Ag2Sc2GeO6 (C2/m, no. 12); r2SCAN meta-GGA; energy of formation -2.23 eV/atom
cobalt(II) niobate (P42/mnm, no. 136); r²SCAN+U; energy of formation -2.64 eV/atom
La4CN (P2/m, no. 10); r²SCAN+rVV10; nearest neighbours (La–N) 2.55 Å; nearest neighbours (La–C) 2.58 Å
zirconium sulfide (Zr3S4) (Cmmm, no. 65); r2SCAN meta-GGA; elastic constant (C11) 153 GPa; elastic constant (C12) 36.8 GPa; elastic constant (C13) 107 GPa; elastic constant (C22) 269 GPa; elastic constant (C23) 23.2 GPa; elastic constant (C33) 170 GPa
RhNbO4 (P2/c); r2SCAN meta-GGA; volume 11.0 Å³/atom
intermetallic LaAu3Al3 (Pmmn, no. 59); r2SCAN meta-GGA; states at the Fermi level per eV per atom of its element (La 5d) 0.96; states at the Fermi level per eV per atom of its element (La 4f) 0.12; states at the Fermi level per eV per atom of its element (Au 5d) 0.082; states at the Fermi level per eV per atom of its element (Al 3p) 0.37
intermetallic Ba5Au2Ga2 (Cmce, no. 64); r2SCAN meta-GGA; mean Bader charge (Ba) 1.12 e; mean Bader charge (Au) -1.47 e; mean Bader charge (Ga) -1.33 e
Tl2IrBr2F4 (C2/m); r²SCAN+rVV10; electron mass within layers 12 m_e; electron density of states mass 8.9 m_e; effective density of conduction states at 300 K 6.7e+20 per cm³; distance to the next conduction band of its spin 1.25 eV; distance to the conduction bottom of the other spin 0.95 eV; hole mass 1.6 m_e